At the r2SCAN+rVV10 level, the etch step (*O)3SiF + H2O(g) → (*O)2SiF(OH) + *OH (H2O breaking the Si-O back bond) on α-quartz SiO2(10-10) with 7.6 vicinal silanols per nm² (1.31 nm² cell) shows a Si-O distance at the transition state (a bond that the reaction forms) of 1.77 Å, a O-H distance at the transition state (a bond that the reaction forms) of 1.28 Å, a scissile O–H bond length in the transition structure of 1.14 Å, a scissile Si–O bond length in the transition structure of 1.94 Å and a lower bound for the imaginary wavenumber at the transition state of 734 1/cm.